Within HISS, an O vacancy near the interface of Al2O3 on Ge(001) (6.0 Å into the amorphous Al2O3 from interface 2, the lower (001) face of Ge against Al2O3, at a site bonded to 3 Al) (remark: one site in one model; one charge is only metastable; includes a wider rearrangement of the stack; not converged with the cell's size; a lower structure may be missing; the same calculation in HSE06 missed its lab check) is found to have an Et − Ev (+2/+1), Ge of 1.14 eV.
Within PBEsol ΔSCF on r2SCAN+rVV10 geometries, a V atom (in C6H14O3V; bonded to 3 O, and to N of the surface) of the adsorbed product of the step N-H* + VO(OiPr)3 → N-VO(OiPr)2* + iPrOH on β-Si3N4(0001) termination carrying 6.0 NH2 + 6.0 NH per nm² (adsorbed at a surface density of 0.67 × 10¹⁴ per cm²) (remark: not checked against measurements; the product may have lower forms; less sure, as electrons probably drifted into a level that the hole pulls down; less sure for a transition metal in a compound) is found to have a core-level V 2p3/2 binding-energy shift (relative to V bonded to 4 O in gaseous VO(OiPr)3) of -1.95 eV.
Within HSE06+rVV10 on r2SCAN+rVV10 geometries, one V atom on a free-standing octahedral (1T) SnS2 monolayer missing one S atom from its upper face (remark: not checked against measurements; assumes that the spin changes freely; a lower state that displaces an atom of the sheet isn't counted) is found to have a ΔE‡ for passage through the sheet from the most stable site of 1.93 eV.
Within ωB97M-V/SMD//B3LYP-D4, the aqueous reaction H2O + Cd(OH)(SeH)(H2O)2 → Cd(OH)2(H2O)2 + SeH2 (undissociated molecules at 1 mol/L in pure water, no explicit solvent) (remark: checked against only a few measurements) is found to have a Gibbs free energy change for the reaction at 25 °C of 86.1 kJ mol⁻¹ and a ΔE_rxn (electronic) of 111.5 kJ mol⁻¹.
An N atom (in C6H18N3Ti; bonded to 2 C and Ti; one of 3 alike) of the adsorbed product of the step O-H* + Ti(NMe2)4 → O-Ti(NMe2)3* + HNMe2 on AlN(10-10) with one OH on each surface Al atom and one H on each surface N atom (adsorbed at a surface density of 1.08 × 10¹⁴ per cm²) was studied in r2SCAN ΔSCF on r2SCAN+rVV10 geometries (remark: not checked against measurements; the surface is metastable, as it has a lower form; the product may have lower forms), where its N 1s core-electron binding energy shift ΔCEBE relative to N with 2 C and Ti as bonded neighbours in Ti(NMe2)4 vapour equals 0.01 eV, its initial-state part of the N 1s shift (relative to N bonded to 2 C and Ti in gaseous Ti(NMe2)4) equals 0.81 eV and its final-state (screening) part of the N 1s shift (relative to N bonded to 2 C and Ti in gaseous Ti(NMe2)4) equals -0.80 eV.
A hafnium-for-titanium substitution in TiB2 (titanium boride) (No. 191) was studied in r²SCAN (remark: not checked against measurements; may not be converged with the cell's size), where its Hf impurity formation energy, referenced to bulk Hf and bulk Ti equals 0.49 eV.
N-on-O substitutional defect near the amorphous Al2O3/amorphous InGaZnO4 heterointerface (depth in a-InGaZnO4 = 2.7 Å, relative to interface 2) was studied in HISS (remark: one site in one model; the defect moves or rebonds away from this site; an unsure charge correction; the same calculation in HSE06 missed its lab check), where its defect level (+5/+4) above EV of a-InGaZnO4 equals 1.63 eV.
Within r2SCAN+rVV10 on rescaled rev-vdW-DF2 geometries, an isolated Nb impurity on an outermost-layer site of the (0001) surface of ferromagnetic Co (remark: the same calculation in rev-vdW-DF2 missed its lab check on pure metals) is found to have a reaction energy for substituting Nb for Co, consuming solid Nb and forming ferromagnetic solid Co of 0.55 eV and an energy of the impurity at this site relative to the same kind of site 4.0 Å deep (negative means more stable here) of -0.14 eV.
Within HSE06 at r2SCAN's lattice, N on P's site next to Si on Ga's site in zinc-blende GaP (F-43m) (charge -1, Cs symmetry, local vibrational mode: the 3rd highest of 8, in a phonon gap) (remark: its lab check passed, but had no case like this) is found to have a vibrational wavenumber in the harmonic approximation using a cell with 64 sites and a single k point of 325 cm^-1.
Within harmonic transition-state theory on optB88-vdW//rev-vdW-DF2, the reaction Ru(C6H6)(chd)* → Ru(cyclo[CH2CHCHCHCHCH])(C6H6)* + H* on Al-terminated RuAl(100) precovered with 16.1 H per nm² (1.61 nm² cell, chd: 1,3-cyclohexadiene) (remark: the same calculation in rev-vdW-DF2 missed its lab check on clean surfaces' barriers; DFT didn't follow the whole path; may be too fast, as any rise to the separated fragments isn't counted) is found to have a lg(k_fwd/s⁻¹) at 200 °C of -4.6, a lg(k_fwd/s⁻¹) at 300 °C of -1.5 and a lg(k_fwd/s⁻¹) at 400 °C of 0.6.
RhH(CO)4 + SiCl2 → Rh(SiHCl2)(CO)4 (insertion, gas phase) was studied in CCSD(T)//ωB97X-D3(BJ) (remark: the same calculation in ωB97M-V missed its lab check on transition metals' reaction enthalpies), where its enthalpy change from reactants to products at 298 K equals -198.1 kJ mol⁻¹.
An ordered monolayer of the thiol C6H6S (R-SH → RS* + H*, R = phenyl, H* on a surface anion) on uncoated rutile-phase GeO2(110) (areal density 2.8 nm⁻², 1-molecule supercell) was studied in r2SCAN+rVV10 on rev-vdW-DF2 geometries (remark: not checked against measurements; sensitive to the slab's thickness), where its energy change per molecule on reaction of the gas with the uncoated surface (negative if energy is released) equals -1.93 eV.
Within HSE06 ΔSCF on r2SCAN+rVV10 geometries, a C atom (in C4H10AlO3; bonded to 2 H, C and Al) of the adsorbed product of the step O-AlEt2* + O3 → O-AlEt(OOOEt)* (earlier: AlEt3 monomer binds at O-H and loses Et as C2H6) on (101) surface of α-cristobalite SiO2 with a single-silanol density of 4.9 nm⁻² (adsorbed at a surface density of 0.61 × 10¹⁴ per cm²) (remark: its lab check passed, but had no case like this; the product may have lower forms) is found to have a BE(C 1s) relative to E_vac of the surface prior to adsorption (single-line experimental calibration) of 289.01 eV.
the reaction Al(CH3)2Cl* → Al(CH3)2* + Cl* on Al-terminated θ-CuAl2(001) precovered with 2.2 hfac per nm² (1.83 nm² cell, hfac: hexafluoroacetylacetonate) was studied in RPBE//rev-vdW-DF2 (remark: the layer has a lower arrangement that the search missed; the surface itself rearranges; counts from the reactant's rearranged layer; the top may be too high, as its layer is in a higher form than the reactant's; the search may have missed a lower arrangement of the layer; any barrier to entering the layer is left out), where its ETS relative to the gas-phase reactant equals 1.48 eV.
An yttrium-for-silicon substitution in zinc-blende Si0.5Ge0.5 (an ordered alloy, charge 0, spin 1/2, about Cs symmetry, nucleus: Ge with 4 Si at 2.39 to 2.42 Å, 3.19 Å from the atom with the most spin, mean of 2 alike) was studied in HSE (remark: sensitive to the k-mesh), where its Voronoi spin population of the atom equals 0.022 electrons, its s-projected spin magnetization within the atom's PAW sphere equals 0.003 electrons, its integrated p spin density inside the atomic PAW sphere equals 0.005 electrons and its d-orbital spin population in the atom's PAW sphere equals 0.005 electrons.
the gas-phase dissociation LaCp2H → LaCpH + Cp was studied in ωB97M-V//ωB97X-D3(BJ) (remark: not checked against measurements), where its dissociation energy at 0 K equals 4.47 eV.
Au on C's site in 3C-SiC (F-43m) (charge +1, no free-carrier scattering, 1e20 defects/cm³) was studied in HSE06 (partly with r2SCAN force constants) + T-matrix and Boltzmann transport (remark: the same calculation in r2SCAN missed its lab check on dopants that give free carriers; the defect's scattering is probably a little low; rough, as its electronic state depends on the k-points; the force constants are rough), where its reduction in lattice thermal conductivity at 300 K equals 73 % and its defect-induced thermal resistivity at 300 K equals 5.1 m K/kW.
Within DD-r2SCAN, a defect pair of an aluminum-for-magnesium substitution and a boron-for-magnesium substitution in rock-salt MgO (global-minimum configuration found for each charge state) (remark: not checked against measurements) is found to have a relaxation volume ΔV_rel of the +2 charge state, Fermi energy at the valence band edge of -0.5 Å^3, a relaxation volume of the defect with charge +2, electron chemical potential at the CBM of 20.2 Å^3, a lower bound over defect orientations of the formation energy change per unit tensile biaxial strain in the (001) plane, charge +2, Fermi level at VBM of 2 meV/%, a largest (most positive) strain derivative of the formation energy among defect orientations, (001) biaxial tension, charge state +2, Fermi level at the valence band maximum of 20 meV/%, a strain derivative of the defect formation energy for uniaxial stress along [110] (tensile strain positive), charge state +2, EF at the VBM, minimum over defect orientations of -26 meV/% and a formation energy change per unit tensile strain under [110] uniaxial stress, highest value over orientations, q = +2, EF at the valence band maximum of 45 meV/%.
Within r2SCAN on HSE06 geometries, a defect pair of a magnesium-for-hafnium substitution and a tantalum-for-hafnium substitution in o-HfO2 (No. 29) (charge -2, spin 1/2, about C1 symmetry, nucleus: O with 3 Hf at 2.11 to 2.20 Å and 1 Ta at 2.24 Å, 2.24 Å from the atom with the most spin) (remark: the electron may be partly the host's own) is found to have an e²qQ/h for ¹⁷O of -0.87 MHz and a Voronoi spin population of the atom of 0.042 electrons.
Within PBEsol (partly with r2SCAN force constants) + T-matrix and Boltzmann transport, a gold-for-gallium substitution in wurtzite GaN (No. 186) (direction-averaged, q = -2, n_def = 1e20 cm⁻³, carrier-phonon scattering not included) (remark: the same calculation in r2SCAN missed its lab check on dopants that give free carriers; the defect's scattering is probably a little low; from a small supercell, whose images affect the defect strongly; rough, as an atom is too loosely held to be harmonic) is found to have a phonon thermal conductivity at 200 K of 81.7 W/(m·K), a phonon thermal conductivity at 400 K of 56.5 W/(m·K) and a phonon thermal conductivity at 600 K of 44.3 W/(m·K).
Co on Al's site in rhombohedral LaAlO3 (R-3c) was studied in HSE (remark: a charge may not be stable; this method missed its lab check), where its highest stable charge q equals 2 e.
A C atom (bonded to 4 C) of intact adsorbed tBuCOOH on hydroxylated m-ZrO2(-111) at a bridging OH coverage of 4.5 nm⁻² (adsorbed at a surface density of 0.75 × 10¹⁴ per cm²) was studied in PBEsol ΔSCF on r2SCAN+rVV10 geometries (remark: not checked against measurements; at best metastable, as a reacted form is lower), where its core-level C 1s binding-energy shift (relative to C bonded to 4 C in gaseous tBuCOOH) equals -0.75 eV.
The reaction Ge-Se + HBr → Ge-Br + H-Se of one molecule with one Ge-Se bond in amorphous GeSe2 (at one 2.51 Å bond picked as typical, with the attacked Ge bonded to 3 Se and 1 Ge, and the leaving Se to 3 Ge at angles of 105° and 111° to the bond) was studied in PBE0-D3(BJ) on r2SCAN+rVV10 geometries (remark: not checked against measurements; a learned potential made the glass), where its energy of the unreacted molecule adjacent to the bond vs. the isolated molecule and guest-free glass equals -0.58 eV.
Within r2SCAN+rVV10, an unsupported 8-cation-layer Hf0.5Zr0.5O2 (100) slab cleaved from the tetragonal P42/nmc phase (indexed using lattice parameters 3.6, 3.6 and 5.2 Å, alternating planes of hafnium and zirconium, uptake of 5 H2O per 37 Å² cell on each face) (remark: this method missed its lab check; the bare film is only metastable; it may have no barrier to the lower form; only metastable) is found to have an average adsorption energy E_ads per H2O molecule, referenced to the clean slab (negative if favourable) of -1.261 eV.
Within HISS, P substituting for In near the interface of Al2O3 with In-terminated InP(001) (3.0 Å into the InP from interface 1, the upper cation-terminated (001) face of InP against Al2O3, site bonded to 4 P) (remark: one site in one model; shallow levels aren't counted; includes a wider rearrangement of the stack) is found to have a thermodynamically stable charge state for EF at the InP valence band maximum of 2 e and a most stable defect charge when the Fermi energy is at the bottom of the InP conduction band of 0.00 e.
An O atom (neighbours Ga at 1.90 Å (which has 4 O), Zn at 2.01 Å (4 O), Zn at 2.06 Å (4 O), Zn at 2.12 Å (4 O)) in amorphous GaZnO_x (Ga/Zn = 1/1) (defect-free, melt-quenched sample 8, broadened by 1 eV, energy scale aligned to the experimental peak of ZnO) was studied in LAK with a full core hole on r2SCAN geometries (remark: such values missed their lab check; a learned potential made the glass), where its O K-edge absorption onset at a cross section of 0.25 Mb equals 532.58 eV, its O K-edge XAS intensity-weighted average energy (IWAE, 528–548 eV) equals 538.41 eV, its 1st peak energy in O K-XANES (of 2 peaks) equals 534.6 eV and its energy of the 2nd of 2 maxima in the oxygen K-edge X-ray absorption spectrum equals 538.2 eV.
the aqueous cleavage of the Si-O bond of Si(SiH3)3-OH (a cluster model of silicon) by water (helped by H3PO4) (3 additional explicit water molecules, 1 M etchant, direct pathway without adduct formation) was studied in ωB97M-V/SMD//B3LYP-D4 (remark: this method missed its lab check), where its gas-phase electronic energy component of the Gibbs free energy of activation at 25 °C equals 20.6 kJ mol⁻¹, its contribution of implicit solvation to the free energy of activation at 25 °C equals -10.5 kJ mol⁻¹, its ZPE contribution to ΔG‡ at 25 °C equals 4.3 kJ mol⁻¹, its thermal enthalpy contribution to the Gibbs free energy of activation at 25 °C equals -2.3 kJ mol⁻¹ and its contribution of the entropy of activation to ΔG‡ at 25 °C (−TΔS‡) equals 61.1 kJ mol⁻¹.
Within GGA-PBEsol, randomly placed Zr atoms on W sites in W (No. 229) (N_defects/N_sites = 6.0/100) is found to have a smallest nearest-neighbour separation between zirconium atoms of 2.77 angstrom, a closest Zr···W contact of 2.71 angstrom and a smallest nearest-neighbour separation between tungsten atoms of 2.64 angstrom.
An O atom (neighbours Zn at 1.92 Å (which has 4 O), Zn at 2.06 Å (4 O), In at 2.13 Å (5 O), In at 2.37 Å (6 O); 2.03 Å from the defect) at an O vacancy (charge +2; the missing O was bonded to 1 In and 3 Zn; nearest metals Zn at 2.2 Å, In at 2.2 Å, Zn at 2.3 Å, Zn at 2.3 Å and In at 2.8 Å) in amorphous In-Ga-Zn oxide (In:Ga:Zn = 5:1:3) was studied in LAK with a full core hole on r2SCAN geometries (remark: such values missed their lab check; a learned potential made the glass), where its O K-edge NEXAFS onset shift referenced to the same atom without the defect equals 0.40 eV and its shift in the center of gravity of the O K-edge absorption relative to the same atom without the defect equals 0.24 eV.
Within r²SCAN, a platinum-for-tantalum substitution in ferroelectric LiTaO3 (No. 161) is found to have a nearest-neighbour Pt–O distance, charge state +3 of 1.89 angstrom, an off-centre displacement of the Pt atom at charge +3 of 0.12 angstrom, a nearest-neighbour Pt–O distance, charge state +2 of 1.91 angstrom, an off-centre displacement of the Pt atom at charge +2 of 0.10 angstrom, a nearest-neighbour Pt–O distance, charge state +1 of 1.92 angstrom and an off-centre displacement of the Pt atom at charge +1 of 0.09 angstrom.
Within r2SCAN+rVV10, the band of the bend of CH bonded to two C and Ir (mixed with the bend of CH bonded to two C and Pt; C-C stretch of CH bonded to two C and Pt; the highest in wavenumber of 6 such; one mode per cell) at the reacting site after the step Pt(MeCp)Me3 → Pt(MeCp)Me2* + Me* on bare Ir(111) (1.0 nm² cell) (remark: other bonds also changed, which the equation doesn't show; the product may have lower forms) is found to have a proportion of the band due to the named motion of 30 %.
Within HISS, a carbon-for-boron substitution in c-BN (total magnetization (μB): 1 for q = 0, 0 for q = -1) (remark: one charge is never the lowest (negative U); such barriers missed their lab check, and real ones can be far lower) is found to have a classical electron-capture energy barrier from the crossing of the configuration-coordinate curves, initial charge 0 of 0.04 eV.